DFT results

Q: What does PBEsol on HSE06 geometries give for the Mg<sub>C</sub>-Al<sub>C</sub> complex in C (carbon) (space group Fd-3m) (charge 0, spin 1/2, about Cs symmetry, nucleus: Mg with 9 C at 1.82 to 2.09 Å and 1 Al at 2.16 Å, part of the defect, 3.59 Å from the atom with the most spin)?
A: The quadrupole coupling eQVzz/h of ²⁵Mg is 8.83 MHz and the net spin on the atom (in its Voronoi cell) is 0.010 electrons.